Calculated properties

Cs2NaMnO4 in #11 by r2SCAN+U => magnetization M 0.25 μB per atom
(NH4)2SeBr6 in Fm-3m by HSE06 hybrid DFT => calculated bandgap 2.24 eV
LaYbSe3 in #63 by r2SCAN+rVV10 => 400–700 nm absorption cross section per volume of a sphere in water in the small-particle limit 3.6 μm²/μm³, 700–1350 nm absorption cross section per volume of a sphere in water in the small-particle limit 4.1 μm²/μm³
K3BaPu2O9 in #8 by r2SCAN meta-GGA => electron effective mass 6.70 mₑ
Cu2CdI2Br2 in #3 by r2SCAN+rVV10 => convex hull distance ΔE_hull 78 meV/atom, cohesive energy 2.69 eV/atom, calculated density 5.27 g/cm^3, formation energy per atom including spin-orbit coupling -0.473 eV/atom
DyCoSi2 in #63 by r2SCAN meta-GGA => CIE L* 69, colour parameter a* 1, CIE 1976 b* coordinate 0.00, C*ab 1
Ba3PaTi2O9 in #164 by r2SCAN meta-GGA => site-resolved magnetic moment (Pa) 0.04 Bohr magnetons, site-resolved magnetic moment (Ti) 0.34 Bohr magnetons
TlPdIO6 in P312 by r2SCAN meta-GGA => electron effective mass 1.50 mₑ
Tl3LaY2Se6 in #12 by r2SCAN+rVV10 => electron effective mass me* along the a direction 0.61 mₑ, electron m* (∥ b) 0.92 mₑ, out-of-plane (⊥ ab) electron effective mass m* 2.8 mₑ
YRhF6 in #148 by r2SCAN meta-GGA => Pugh's ratio B/G 0.88, longitudinal elastic wave velocity (vl) 3.18 km s⁻¹, sound velocity vT (shear mode) 2.14 km s⁻¹, mean sound velocity vm 2.34 km s⁻¹, Debye temp. 285 K, minimal lattice thermal conductivity (k_min) 0.69 W/(m K)
C6H9Cl3N2O5Sn in P-1 by r2SCAN meta-GGA => bandgap (r2SCAN, SOC not included) 3.28 eV
Sb3Te in #63 by r2SCAN+rVV10 => 400–700 nm absorption cross section per volume of a sphere in water in the small-particle limit 6.1 μm²/μm³, 700–1350 nm absorption cross section per volume of a sphere in water in the small-particle limit 1.5 μm²/μm³
CaCoIn4 in #63 by r2SCAN meta-GGA => mean atoms-in-molecules (AIM) basin volume for Ca 15.1 Å^3, mean atoms-in-molecules (AIM) basin volume for Co 17.4 Å^3, mean atoms-in-molecules (AIM) basin volume for In 26.1 Å^3
Ni5In3 in #65 by r2SCAN meta-GGA => 3d orbital population per Ni atom (occupied states) 8.9, occupied Ni 3d band centre relative to EF -1.73 eV, 5s orbital population per In atom (occupied states) 1.2, occupied In 5s band centre relative to EF -6.63 eV, 5p orbital population per In atom (occupied states) 2.4, occupied In 5p band centre relative to EF -4.09 eV
CuInZrSe3 in #11 by r2SCAN meta-GGA => incompressibility 36 GPa
YSc5Rh6 in #65 by r2SCAN meta-GGA => ħω_p 4.44 eV, root-mean-square Fermi velocity 6.60 ×10⁵ m/s, bulk resistivity × electron mean free path 17.4 ×10⁻¹⁶ Ω m², plasma frequency along the direction where it is lowest 4.32 eV, maximum plasma energy ħω_p 4.54 eV, ρλ along the most favorable axis 16.8 ×10⁻¹⁶ Ω m²
Eu2Ta2O7Cl2 in #12 by r2SCAN meta-GGA => mean atoms-in-molecules (AIM) basin volume for Eu 14.9 Å^3, mean atoms-in-molecules (AIM) basin volume for Ta 9.3 Å^3, mean atoms-in-molecules (AIM) basin volume for O 12.9 Å^3, mean atoms-in-molecules (AIM) basin volume for Cl 24.8 Å^3
CaBiSc2O6 in R3 by r2SCAN shifted to the HSE06 gap => static index of refraction (electronic only) 2.30, high-frequency relative permittivity 5.31, index of refraction at 589 nm 2.49, Δn (long-wavelength limit) 0.090, birefringence value (Δn) at λ = 589 nm 0.372, direct absorption edge (α = 1 μm⁻¹) 1.36 eV
RbHg2InF8 in #2 by HSE06 hybrid DFT => calculated bandgap 3.92 eV
HfGeSi in #63 by r2SCAN meta-GGA => ρλ product along the least favorable axis 44.5 ×10⁻¹⁶ Ω m²
Au5Bi in #65 by r2SCAN meta-GGA => orbital-resolved DOS at EF for Au 5d (eV⁻¹ per Au atom) 0.088, orbital-resolved DOS at EF for Bi 6s (eV⁻¹ per Bi atom) 0.030, orbital-resolved DOS at EF for Bi 6p (eV⁻¹ per Bi atom) 0.51
C11H8IN3O in P-1 by r2SCAN+rVV10 => magnitude of the I quadrupole coupling constant 1788 MHz, highest ν_NQR(I) 536 MHz
K2Ce2VS6 in #12 by r2SCAN+rVV10 => electron m* (∥ b) 26 mₑ, electron effective mass me* along the a direction 48 mₑ
SnTe2Se in #63 by r2SCAN+rVV10 => mean Bader effective charge QB of Sn 0.93 e, mean Bader effective charge QB of Te -0.03 e, mean Bader effective charge QB of Se -0.86 e